- 4H-silicon carbide, arsenic-nitrogen pair (As_Si–N_C), 4H polytype, charge +1, spin 1/2, on the hexagonal site of C and the quasi-cubic site of Si, about Cs symmetry, nucleus: C with 4 Si at 1.86 to 1.90 Å, 4.67 Å from the atom with the most spin, mean of 2 alike: HSE06 smallest-magnitude principal value of the ¹³C hyperfine tensor 13.2 MHz, ¹³C hyperfine tensor eigenvalue with the second-largest absolute value 13.2 MHz, largest-magnitude principal value of the ¹³C hyperfine tensor 16.4 MHz, core-polarization correction to the ¹³C Fermi-contact hyperfine coupling -0.69 MHz